1. pristine monoclinic HfO2(001), O atom (bonded to O, and to 2 Hf of the surface) of intact adsorbed O3, 0.95 nm⁻² coverage: r²SCAN+rVV10 (remark: the surface is metastable, as it has a lower form; at best metastable, as a reacted form is lower; a bond of the surface opens) bonded O–O distance 1.51 Å, shortest O–Hf bond length to the surface 2.09 Å, longest O–Hf(surf) bond length 2.17 Å, height relative to the topmost heavy atom of the surface before adsorption 0.1 Å
2. H-terminated Ge(100)-(2×1) (one H per dimer atom), O atom (in HO3; bonded to O, and to Ge of the surface) of reacted O3 (turned into HO3 (with H from the slab, on Ge)), 0.78 nm⁻² coverage: r²SCAN+rVV10 (remark: other products may be lower) bonded O–O distance 1.43 Å, bond length between adsorbate O and surface Ge 1.84 Å, height relative to the topmost heavy atom of the surface before adsorption 1.6 Å